With PBEsol on r2SCAN+rVV10 geometries, we obtain for (001)-oriented polar orthorhombic ZrO$_2$ (space group Pca2_1) between short-circuited (111)-oriented palladium electrodes (thickness 8 cation planes, fcc-Pd strained in plane to the ferroelectric, atomically sharp interfaces, monodomain, polarization with respect to the cubic fluorite phase) (remark: not checked against measurements; the electrode is strained by up to 5.9%) an electric field in the film perpendicular to the interfaces (positive in the polarisation direction) of 1.7 MV/cm.

With harmonic transition-state theory on rev-vdW-DF2, we obtain for the elementary step *Zn(C$_2$H$_5$)$_2$F + *MoF$_4$ → *Mo(C$_2$H$_5$)F$_4$ + *Zn(C$_2$H$_5$)F on the Mo(110) surface (remark: this method missed its lab check on barriers; a bond is so stretched that an adsorbate may be little more than its pieces; the barrier may be far too high, as the path may not begin at the reactant's lowest pose; only an estimate, as no saddle converged) a log10 of the forward rate constant in s⁻¹ at 200 °C, per site at unit coverages of -0.6, a log10 of the forward rate constant in s⁻¹ at 300 °C, per site at unit coverages of 1.6 and a log10 of the forward rate constant in s⁻¹ at 400 °C, per site at unit coverages of 3.1.

With TASK, we obtain for H interstitial near the amorphous Al$_2$O$_3$/amorphous SiO$_2$ interface (depth of 1.5 Å in amorphous SiO$_2$ from interface 2, 1 O neighbor(s) in charge state +1, 1 Al neighbor(s) in charge state -1) (remark: one site in one model; a metastable level in HSE06; the H stays a proton, with its electrons on the stack's own atoms; the same calculation in HSE06 missed its lab check) a (+1/0) charge transition level above the VBM of amorphous Al$_2$O$_3$ of 4.83 eV and a (0/-1) charge transition level above the VBM of amorphous Al$_2$O$_3$ of 1.46 eV.

With r2SCAN meta-GGA, we obtain for W$_\text{Al}$ in Ta$_2$AlC [P6$_3$/mmc] a magnetic moment on the W atom of 0.0 μ_B, a relaxation volume of 2.7 Å³, a closest W-Ta contact of 2.86 Å and a closest W-Al contact of 3.00 Å.

Calculations on B4 ZnO with 4.17% Se occupancy of the anion site (Zn$_{48}$O$_{46}$Se$_2$ supercell, zero stress, monodomain) with HSE06 hybrid DFT (remark: the same calculation in r2SCAN+rVV10 missed its lab check) yield a piezo coefficient d33 of 9.5 pm/V, a piezo coefficient d31 of -4.6 pm/V, a piezo coefficient d15 of -10.0 pm/V and an effective piezoelectric coefficient d33,f of a clamped film along c of 5.26 pm/V.

Calculations on the second intermediate in the aqueous cleavage of the Si-O bond of Si(NH2)2(OH)-OSiH3 (a cluster model of silicon oxynitride) by HF (3 further explicit waters, etchant at 1 mol/L, associative path; at this point: adduct) with B3LYP-D4/C-PCM yield a Si–O(leaving group) distance of 1.669 Å.

With transition-state theory on r2SCAN+rVV10, we obtain for the reaction O-Si(nPr)(OMe)2* + H2O → O-Si(nPr)(OH)(OMe)* + MeOH (co-reactant's ligand exchange; following O-H* + Si(nPr)(OMe)3 → O-Si(nPr)(OMe)2* + MeOH; the grafted Si is bonded to one O of the surface) on amorphous SiO$_2$ with 4.1 OH/nm² (1.45 nm² surface cell) (remark: this method missed its lab check on barriers; one patch of a glass that a learned potential made) a lg(k/s⁻¹), adsorbed state → TS, at 300 °C of 3.8 and a lg(k/s⁻¹), adsorbed state → TS, at 400 °C of 4.9.

Calculations on the reaction Si2H6(g) → Si2H5* + H* (dissociative adsorption) at neighbouring atoms of two dimers in one row (bare Ge and bare Ge) on clean Si(001)-2×1 (2.36 nm² cell) with transition-state theory on RPBE//r2SCAN+rVV10 (remark: r2SCAN+rVV10 missed its lab check on barriers; a state with two lone dangling bonds may have a lower, spin-polarized form) yield a log10(rate/s⁻¹) per free site from the gas at 1 Torr, 400 °C of -4.3, a log10(rate/s⁻¹) per free site from the gas at 1 Torr, 600 °C of -2.9, a log10(rate/s⁻¹) per free site from the gas at 1 Torr, 800 °C of -2.0 and a log10(rate/s⁻¹) per free site from the gas at 1 Torr, 1000 °C of -1.4.

Calculations on a single gas-phase pair of neutral N and La atoms (lowest-energy electronic state found) with scalar-relativistic r2SCAN yield a highest occupied molecular orbital (HOMO) energy at r = 1.1 Å of -2.73 eV, a highest occupied molecular orbital (HOMO) energy at r = 1.2 Å of -3.10 eV, a highest occupied molecular orbital (HOMO) energy at r = 1.3 Å of -3.41 eV, a highest occupied molecular orbital (HOMO) energy at r = 1.4 Å of -3.58 eV and a highest occupied molecular orbital (HOMO) energy at r = 1.5 Å of -3.63 eV.

Calculations on the gas-phase dissociation SiMe(NCO) → Si(NCO) + CH3 with r2SCAN-D4//ωB97X-D3(BJ) (remark: not checked against measurements) yield a bond dissociation energy (BDE) at 0 K of 2.86 eV.

Calculations on the gas-phase dissociation InMe(SMe) → InMe + SMe with PBE0-D3(BJ)//ωB97X-D3(BJ) (remark: not checked against measurements) yield a bond dissociation energy (BDE) at 0 K of 1.62 eV.

With HSE06 on r2SCAN geometries, we obtain for an In atom (bonded to 5 O and 1 H; to 6 O without the defect; 1.92 Å from the defect) at an O vacancy holding two H (charge +2; as one H on metal and a hydroxyl; the missing O was bonded to 2 In, 1 Ga and 1 Zn; nearest metals Ga at 1.8 Å, In at 2.2 Å, Zn at 2.5 Å, In at 2.5 Å and In at 3.6 Å) in In-Ga-Zn oxide (amorphous, 2:3:1 metal atomic ratio) (remark: such values missed their lab check, which had only other elements; a learned potential made the glass; the sign means little, as η is near 1) a C_Q(¹¹⁵In) of 181 MHz.

Calculations on the reaction Ta(NH2)I2* + H* → Ta(NH2)I* + HI* on N-terminated ε-TaN(10-11) with rev-vdW-DF2 (remark: this method missed its lab check; a much lower path may exist; no saddle, and the path may rise further) yield a barrier along the proposed path, relative to the separately adsorbed reactants of 2.91 eV.

Calculations on polar orthorhombic (Pca21) ZrO2 with Sr on 3.12% of the cation sites and compensating vacancies on 1.56% of the O sites ((001) film at +2% biaxial strain, one quasi-random Zr31SrO63 cell, single domain, axis 1 the long one and 3 along the polarization as counted from fluorite) with r2SCAN meta-GGA (remark: not checked against measurements) yield a second-order elastic constant C44 of 75 GPa, a second-order elastic constant C55 of 50 GPa and a second-order elastic constant C66 of 84 GPa.

With DD-r2SCAN, we obtain for a nearest-neighbor Sc$_\text{Ga}$–V$_\text{Ga}$ pair in GaN (N↑ − N↓ equivalent to 2 μB at q = -1 and 1 μB at q = -2) (remark: such values missed their lab check) a vertical photoluminescence energy for electron capture at charge -1 of 0.94 eV, a vertical defect-to-conduction-band transition energy, initial charge -2 of 2.20 eV, a vertical optical emission energy, defect to valence band, charge -2 before capture of 1.49 eV and a Franck-Condon photoionization energy for hole release from charge -1 of 2.76 eV.

Calculations on an added Al atom (bonded to 3 O at 1.93 to 2.14 Å and 3 N at 2.00 to 2.04 Å; in the electrode's outer plane that the polarization points towards) at Al on Ti's site (in the electrode's outer plane that the polarization points towards) in a stack of TiN(111)/Hf$_{0.5}$Zr$_{0.5}$O$_2$ (orthorhombic)/TiN(111) + 5.6 O/nm² with r2SCAN ΔSCF (remark: atoms' shifts narrowly missed their lab check; one small model of the interface; the oxide has a head-to-head domain wall; the oxide's binding energies are probably too high) yield an Al 2p BE (vs. E$_F$, calibrated to one measured line) of 75.47 eV.